With harmonic transition-state theory on optB88-vdW//rev-vdW-DF2, we obtain for SiH4* + F* → SiH3* + HF* over Mo(110) at an F precoverage of 7.1 per nm² (lateral cell area: 1.12 nm²) (remark: the same calculation in rev-vdW-DF2 missed its lab check on clean surfaces' barriers; the layer rearranges into a higher form than its reference, and a lower one may exist; an adsorbed state may be short-lived; only an estimate, as no saddle converged) a log10 of the backward rate constant in s⁻¹ (300 °C, per site at unit coverages) of 10.3.